Calculated properties

At the r2SCAN level, the (211) surface of Li2CdSiTe4 (space group I-4) shows a surface energy of 0.4 J/m2.
At the r2SCAN level, a tetragonal Sc4InGe3O4(001) slab (space group P-4m2, tetragonal) shows a surface energy of 0.8 J/m2.
At the r2SCAN level, a hexagonal Co2Be6B(22-41) slab (space group P-62m, hexagonal) (remark: perhaps lowered by a distortion) shows a surface energy of 1.9 J/m2.
At the r2SCAN level, a rutile-type MgH2(101) slab shows a surface energy of 0.7 J/m2.